PBE gives neutral interstitial nitrogen (Nᵢ) in scandium indium aluminum nitride (ScIn₃Al₂N₆) [Cm, No. 8] (supercell size: 36 atoms) a net μ_spin per cell of 1 μ_B and a maximum atom-resolved spin moment of 0.650 μ_B.

HSE06 predicts that a two-dimensional (2D) nanosheet of GeSSe [P3m1, No. 156] (2-layer stack) (remark: doubtful: the step to a band edge, which was taken from another method's bands, may not hold here) has an E_vac − E_CBM of 5.90 eV.